DFT results

transition-state theory on ωB97M-V//r²SCAN+rVV10 gives the reaction O-[C5H15N2Si]* + HfCl4 → O-HfCl3* + [C5H15N2Si]Cl at a full inhibitor layer of tris(dimethylamino)(methyl)silane (bound by SiMe(NMe2)3 + H* → SiC5H15N2* + C2H7N; 1.4 per nm²), less one molecule per cell, on amorphous SiO2 surface with an OH density of 4.1 nm⁻² (1.45 nm² supercell, gas pressure 10 Pa) (remark: not checked against measurements; one patch of a glass that a learned potential made; the slab has a lower form; with estimated vibrations) a log10(k/s⁻¹) from the adsorbed state at 250 °C of -4.7.